Calculated properties

Crystal	Space group	System	Method	Remark	Result
L12 Ni₃Ge	Pm3̄m	(111) biaxial strain, ε = -3%	MS-PBEl	doubtful: the average over energy may be far from the value at the Fermi level itself, and can even change the other way	DOS within ~0.2 eV of EF 0.561 states/eV per atom
Nb3V2Cr	Cmmm	+1.2% biaxial strain in the (001) plane	rMS-RPBEl	doubtful: it relaxed to a cell whose proportions differ from the given one's by over 8%	DOS within ~0.2 eV of EF 1.531 states/eV per atom; energy relative to the unstrained structure 3.313 meV/atom; avg. in-plane stress (+ = tension) 2.976 GPa
calcium palladium silver phosphide Ca₂PdAgP₂	P6̄m2	lattice parameters set to Ca₂PdCuP₂ values	HSE06	-	DOS within ~0.2 eV of EF 0.137 states/eV per atom
intermetallic Sr₂Pt₂Cd	Immm	-	LDA	-	DOS within ~0.2 eV of EF 0.436 states/eV per atom